Calculated properties

We ran r2SCAN on an O atom (bonded to 4 Zn; 2.79 Å from the defect) at an O vacancy holding one H (charge +1; as H on metal; the missing O was bonded to 1 In and 2 Zn; nearest metals Zn at 1.8 Å, In at 2.1 Å, Zn at 2.4 Å, Zn at 3.4 Å and Zn at 3.5 Å) in In-Zn-O in the amorphous phase (In:Zn at. ratio 1:1) (remark: such values missed their lab check; a learned potential made the glass; the structure isn't a minimum in HSE06) and found that its quadrupole coupling C_Q of ¹⁷O is 3.14 MHz and its field-gradient asymmetry η is 0.52.

We ran r2SCAN+rVV10//rev-vdW-DF2 on Zn(C2H5)(acac) on Pt(111) (acac: acetylacetonate) (remark: the same calculation in rev-vdW-DF2 missed its lab check; a bond is so stretched that an adsorbate may be little more than its pieces; a pose with a barely broken bond is lower; some starts fell apart, so it may be short-lived) and found that its adsorption energy (negative if bound) is -3.24 eV and its formation energy (against Zn(s), CH4(g), H2O(g) and H2(g)) is 4.63 eV.